How well do first-principles methods describe Zn4InAlO7 (P63/mmc)?

Lattice constant a
- expt.: 3.277 Å ((1,4)-type)
- calculated, PBE: 3.288 Å
- calculated, r²SCAN: 3.25 Å

Lattice constant c
- expt.: 32.72 Å ((1,4)-type)
- calculated, PBE: 33.2 Å
- calculated, r²SCAN: 32.82 Å